Computed values

| Crystal | Case | Theory | Remark | Isotropic ²⁹Si hyperfine coupling a [MHz] | Axial ²⁹Si hyperfine coupling b (A∥ = a + 2b) [MHz] |
|---|---|---|---|---|---|
| Si-I | substitutional Co impurity (CoSi), charge -1, spin 1, about Cs symmetry, nucleus: Si with 1 Co at 2.33 Å and 3 Si at 2.34 to 2.37 Å, 2.33 Å from the atom with the most spin | HSE06 | rough, as it's sensitive to the k-mesh; the isotropic part lacks core polarization | 61.9 | 10.6 |